{"formula": "cesium aluminum hydride (Cs2AlH5)", "sg": "P4/mmm", "xc": "QSGW", "minimum direct band gap (QSGW) [eV]": 5.84}